{"compound": "ScPdNS", "space_group": "P4/mmm, #123", "method": "GGA-PBEsol", "bulk modulus [GPa]": 162}
{"compound": "Sc2BiSe", "space_group": "Pmmn", "method": "r²SCAN", "bulk modulus [GPa]": 73}
{"compound": "Li2CuTaS4", "space_group": "Pc", "method": "PET-MAD-S 1.6 (machine-learned potential)", "bulk modulus [GPa]": 43}
{"compound": "Sc2TiN3", "space_group": "Cmcm", "method": "GGA-PBEsol", "bulk modulus [GPa]": 240}
{"compound": "LiTiRhPb", "space_group": "F4̄3m, #216", "method": "HSE06", "bulk modulus [GPa]": 134}
{"compound": "Cu2TiN2", "space_group": "P-3m1", "method": "HSE06", "bulk modulus [GPa]": 175}
{"compound": "CrV₂ZnN", "space_group": "P4/mmm, #123", "system": "at the lattice parameters of CrFe₂ZnN", "method": "r²SCAN", "remark": "doubtful", "bulk modulus [GPa]": 216}
{"compound": "YSi2", "space_group": "C2/m", "method": "HSE06", "bulk modulus [GPa]": 95}
{"compound": "MgPd₅Al₄", "space_group": "P4/mmm, #123", "method": "GGA-PBEsol", "bulk modulus [GPa]": 146}
{"compound": "NbCu7", "space_group": "Fm-3m", "method": "HSE06", "remark": "doubtful", "bulk modulus [GPa]": 123}
{"compound": "HfV₆Mn₂", "space_group": "C2/m, #12", "method": "GGA-PBEsol", "bulk modulus [GPa]": 201}
{"compound": "Hg₂SiSe₄", "space_group": "I4̄2m, #121", "system": "at the lattice parameters of Hg₂SiS₄", "method": "SG4", "bulk modulus [GPa]": 52}
{"compound": "Co₂Cu₅", "space_group": "R3̄m, #166", "method": "EAM (force field)", "bulk modulus [GPa]": 140}
{"compound": "Ti₂MnFeIr₂Al₂", "space_group": "P4̄m2, #115", "method": "rVV10", "bulk modulus [GPa]": 206}
{"compound": "Ba₂Mg₂PBiO", "space_group": "Cm, #8", "method": "SevenNet-0 (machine-learned potential)", "bulk modulus [GPa]": 27}
{"compound": "P₃Te₂S₂", "space_group": "C2/m, #12", "method": "PET-MAD-S 1.6 (machine-learned potential)", "bulk modulus [GPa]": 20}